First-principles data

Calculations on Si-C cleavage by OH⁻(aq) in Si(CH$_2$SiH$_3$)$_2$F-CH$_2$SiH$_3$ (cluster model for SiC or SiCO) (3 extra explicit H2O, [etchant] = 1 M, associative pathway) with ωB97M-V/C-PCM//B3LYP-D4 (remark: this method missed its lab check) yield a G(reactant complex) − G(separated reactants) at 25 °C of 44.3 kJ mol⁻¹, a ΔG‡(TS1) vs. separated reactants (Si–O formation, 25 °C) of 49.6 kJ mol⁻¹, a G(adduct intermediate) − G(separated reactants) at 25 °C of 17.1 kJ mol⁻¹, a ΔG of TS2 vs. separated reactants (Si–C cleavage + H transfer, 25 °C) of 94.7 kJ mol⁻¹ and a product-complex free energy at 25 °C, referenced to the free reactants of -91.0 kJ mol⁻¹.
With r2SCAN, we obtain for an In atom (bonded to 4 O and 1 H; to 5 O without the defect; 1.96 Å from the defect) at an O vacancy holding one H (charge +1; as H on metal; the missing O was bonded to 3 In and 1 Zn; nearest metals In at 2.0 Å, In at 2.2 Å, Zn at 2.2 Å, In at 2.7 Å and In at 3.5 Å) in non-crystalline In–Ga–Zn oxide with [In]:[Ga]:[Zn] = 5:1:3 (remark: not checked against measurements; a learned potential made the glass; without the cell's charged background, about 0.2 eV higher per unit of positive charge; with the core hole its sign may differ) an initial-state In 1s core-level binding energy shift relative to the In average in the defect-free film of 0.61 eV and an initial-state In 1s core-level binding energy shift relative to the same atom in the defect-free structure of 0.45 eV.
With r2SCAN+rVV10//rev-vdW-DF2, we obtain for CH$_3$C(CH$_2$)CH$_3$* dissociation to CH$_3$C(CH$_2$)CH$_2$* + H* at the (110) surface of molybdenum (remark: not checked against measurements) a reaction energy with each species adsorbed separately of -1.02 eV.
Calculations on hydrolytic cleavage of the silicon–oxygen bond of the SiO$_2$ model compound Si(OSiH$_3$)F$_2$-OSiH$_3$ facilitated by aqueous NH$_3$ (plus 3 explicit H2O, etchant conc. 1 M, proceeding associatively on a path other than the lowest found) with LC-ωPBE-D3(BJ)/SMD//B3LYP-D4 (remark: this method missed its lab check) yield a free energy of activation ΔG$_{act}$ (25 °C, max. rise from reactants or any prior minimum) of 60.0 kJ mol⁻¹.
Calculations on the reaction O-H* + MoO2Cl2 → O-MoO2Cl* + HCl at a full inhibitor layer of bis(dimethylamino)dimethylsilane (bound by SiMe2(NMe2)2 + H* → SiC4H12N* + C2H7N; 2.3 per nm²), less one molecule per cell, on hydroxylated m-ZrO$_2$(-111) slab carrying 4.5 bridging OH per nm² (1.33 nm² of surface per supercell) with rev-vdW-DF2//r2SCAN+rVV10 (remark: not checked against measurements) yield a ΔE$_r$ for forming the adsorbed products from the non-interacting reactants of -2.15 eV and a ΔE$_r$ for non-interacting reactants going to non-interacting products of -1.76 eV.
With rev-vdW-DF2//r2SCAN+rVV10, we obtain for the reaction N-H* + Ru(EtCp)2 → N-Ru(EtCp)* + EtCpH (Ru(EtCp)2 = bis(ethylcyclopentadienyl)ruthenium) at a full inhibitor layer of hexafluoroacetylacetone (enol) (bound by Hhfac + NH2* → C5HO2F6* + NH3; 1.7 per nm²), less one molecule per cell, on amorphous Si$_3$N$_4$ with surface densities of 4.3 NH$_2$ and 4.3 NH per nm² (1.16 nm² of surface per supercell) (remark: not checked against measurements; its edge-sharing tetrahedra may be unusually reactive; one patch of a glass that a learned potential made; the slab has a lower form) a transition-state energy referenced to the reactants at infinite separation of 1.47 eV, an activation energy from the adsorbed state of 2.55 eV, a change in transition-state energy due to the inhibitor (inhibited − uninhibited, most favorable site on each) of -0.15 eV, a ΔE$_r$ for forming the adsorbed products from the non-interacting reactants of 0.57 eV and a ΔE$_r$ for non-interacting reactants going to non-interacting products of 1.85 eV.
Calculations on the reaction Ti(N(CH3)2)2Cl2(g) + 2 SiH3CH3(g) → TiSi2(s) + 2 CH3NCH2(g) + 2 H2(g) + 2 CH4(g) + 2 HCl(g) with RPBE//rev-vdW-DF2 (remark: this method missed its lab check, putting depositions too far uphill) yield an E$_{elec}$(products) − E$_{elec}$(reactants) of 3.38 eV, a free energy change of the reaction at 200 °C, 1 bar of each gas of 0.22 eV, a free energy change of the reaction at 300 °C, 1 bar of each gas of -0.37 eV and a free energy change of the reaction at 400 °C, 1 bar of each gas of -0.97 eV.
With HSE06 ΔSCF on r2SCAN+rVV10 geometries, we obtain for an F atom (bonded to 2 Hf of the surface) of reacted NF3 (split into NO (with O from the slab, with no bond to the surface) and 3 × F (on Hf)) on clean (-111)-oriented monoclinic HfO$_2$ surface (coverage = 0.76/nm2) (remark: not checked against measurements; other products may be lower) a F 1s binding energy shift relative to F bonded to N in gas-phase NF$_3$ of -4.48 eV.